First-principles data

At the HSE06 level, $\mathrm{In_{Hf}}$ in o-hafnium dioxide in Pca2$_{1}$ (charge 0, spin 1/2, about C1 symmetry, nucleus: O with 2 Hf at 2.04 to 2.14 Å, 1 O at 2.32 Å and 1 In at 2.47 Å, with the most spin) (remark: a lower, rearranged state exists; the electron may be partly the host's own) shows an isotropic ¹⁷O hyperfine coupling a of -43.3 MHz, an axial ¹⁷O hyperfine coupling b (A∥ = a + 2b) of -85.4 MHz, a quadrupole coupling eQVzz/h of ¹⁷O of -9.59 MHz, a field-gradient asymmetry η of 0.31, a net spin on the atom (in its Voronoi cell) of 0.538 electrons and a net s spin on the atom (in its PAW sphere) of 0.009 electrons.
At the DD-PBE0 on HSE06 geometries level, $\mathrm{Os_{Al}}$ in α-aluminium oxide in R$\bar{3}$c (charge 0, spin 1/2, about C3 symmetry, nucleus: O with 3 Al at 1.84 to 2.03 Å and 1 Os at 2.04 Å, 2.04 Å from the atom with the most spin, mean of 3 alike) shows an isotropic ¹⁷O hyperfine coupling a of -1.93 MHz, an axial ¹⁷O hyperfine coupling b (A∥ = a + 2b) of -4.48 MHz, a quadrupole coupling eQVzz/h of ¹⁷O of 3.06 MHz and a net spin on the atom (in its Voronoi cell) of 0.028 electrons.
At the HSE06 level, a nearest-neighbor $\mathrm{S_{O}}$–$\mathrm{Hf_{Si}}$ pair in quartz (silicon dioxide) in P3$_{2}$21 (charge +3, spin 1/2, about C1 symmetry, nucleus: O with 2 Si at 1.59 to 1.64 Å, 3.01 Å from the atom with the most spin) shows an isotropic ¹⁷O hyperfine coupling a of -5.90 MHz, an axial ¹⁷O hyperfine coupling b (A∥ = a + 2b) of -1.84 MHz, a quadrupole coupling eQVzz/h of ¹⁷O of -5.94 MHz, a field-gradient asymmetry η of 0.21, a net spin on the atom (in its Voronoi cell) of 0.011 electrons and a net s spin on the atom (in its PAW sphere) of 0.001 electrons.
According to r²SCAN on HSE06 geometries, a nearest-neighbor $\mathrm{Ta_{Zr}}$–$\mathrm{Cl_{O}}$ pair in baddeleyite (zirconium oxide) (charge 0, spin 1, on the O site with 3 Zr at a mean 2.09 Å, about C1 symmetry, nucleus: O with 2 Zr at 2.05 to 2.08 Å and 1 Ta at 2.14 Å, 2.14 Å from the atom with the most spin) (remark: in a test radical the isotropic part was over 25% off the all-electron value) has an isotropic ¹⁷O hyperfine coupling a of -0.65 MHz and an axial ¹⁷O hyperfine coupling b (A∥ = a + 2b) of 1.12 MHz.
According to DD-PBE0 on HSE06 geometries, a nearest-neighbor $\mathrm{W_{Hf}}$–$\mathrm{Si_{Hf}}$ pair in hafnium zirconate in Pc (polar orthorhombic phase, Hf and Zr in alternate (001) planes, charge +1, spin 1/2, about C1 symmetry, nucleus: O with 1 W at 2.08 Å and 2 Zr at 2.11 to 2.17 Å, 2.08 Å from the atom with the most spin) has an isotropic ¹⁷O hyperfine coupling a of -0.94 MHz, an axial ¹⁷O hyperfine coupling b (A∥ = a + 2b) of -5.66 MHz, a quadrupole coupling eQVzz/h of ¹⁷O of -1.70 MHz and a net spin on the atom (in its Voronoi cell) of 0.040 electrons.